Simulation summary

formula; symmetry; system; measured; functional; result
Ga4AlAsSb4; Imm2; -; -; HSE06 hybrid DFT; "a-axis lattice constant 4.286 Å; unit cell dimension b 4.288 Å; lattice parameter c 30.23 Å"
Mo3Rh5; Amm2; -; -; r2SCAN meta-GGA; "a-axis lattice constant 4.371 Å; unit cell dimension b 5.453 Å; lattice parameter c 9.560 Å"
PuB12; Fm-3m; -; a = 7.484 Å (fcc), density 5.842 g/cm³ (fcc); DFT (PBEsol); "a-axis lattice constant 7.417 Å; crystallographic density D_x 6.085 g/cc; average distance from each atom to its closest neighbor 1.778 Å; shortest interatomic distance 1.697 Å"
Co3Ni5Ge8; Pm; -; -; r2SCAN meta-GGA; "a-axis lattice constant 7.883 Å; unit cell dimension b 3.393 Å; lattice parameter c 7.887 Å"
WMoCuAl5; P4/mmm; Hf atom occupying a W lattice site (HfW), 1 in 4; -; r2SCAN meta-GGA; "a-axis lattice constant 3.764 Å; lattice parameter c 8.312 Å; average bond length at the dopant site (12 nearest neighbors) 2.754 Å; relative variation of the volume per atom 1.656 %"
MgAuSe2O6; P-1; -; -; r2SCAN meta-GGA; "a-axis lattice constant 5.021 Å; unit cell dimension b 5.021 Å; lattice parameter c 6.517 Å"
Sc8CAs3S3; R-3m; Ge atom occupying an As lattice site (GeAs), 1 in 6; -; r2SCAN meta-GGA; "a-axis lattice constant 7.429 Å; lattice parameter c 18.45 Å; average bond length at the dopant site (6 nearest neighbors) 2.652 Å; relative variation of the volume per atom 0.300 %"
Y4C2Te; R-3m; -; -; r2SCAN meta-GGA; "a-axis lattice constant 3.752 Å; lattice parameter c 39.84 Å; crystallographic density D_x 5.201 g/cc; average distance from each atom to its closest neighbor 2.607 Å; shortest interatomic distance 2.509 Å"